According to PBEsol on HSE06 geometries, an oxygen vacancy neighboring oxygen-site fluorine in hafnium oxide (Pca21) (charge 0, spin 1/2, on the O site with 3 Hf at a mean 2.10 Å and the O site with 4 Hf at a mean 2.18 Å, about C1 symmetry, nucleus: Hf with 7 O at 2.04 to 2.27 Å, 3.49 Å from the atom with the most spin) (remark: hardly checked against measurements for such a metal; the electron may be partly the host's own; the orbital term is left out, and may be large; the isotropic part lacks core polarization) has an isotropic component of the ¹⁷⁷Hf hyperfine tensor of 10.0 MHz and a ¹⁷⁷Hf dipolar HFC A_dip (A∥ = A_iso + 2A_dip) of 0.46 MHz.